Computed values

At the HSEsol level, a neutral Se vacancy (site 2 of 2) in tetragonal KNaLi2Se2 (P4mm) (24-atom supercell) shows a calculated maximum bandgap in the neighbourhood of the Fermi energy of 1.585 eV and a calculated energy of the lowest unoccupied state relative to the highest occupied state of 0.879 eV.
At the HSE06@PBE level, trigonal Zn4S3Se (P3m1) shows a calculated maximum bandgap in the neighbourhood of the Fermi energy of 2.743 eV and a calculated energy of the lowest unoccupied state relative to the highest occupied state of 2.743 eV.